Computed values

PBE+D3(BJ) predicts that monoclinic PdTa2S2Se4 in No. 12 (+2% biaxial strain in the (010) plane) has a volume of 21 Å³ per atom. PET-OMat-S+D3(BJ) (machine-learned potential) gives Cd2ZnS3 in C2 (+1% biaxial strain in the (001) plane) a volume of 23 Å³ per atom.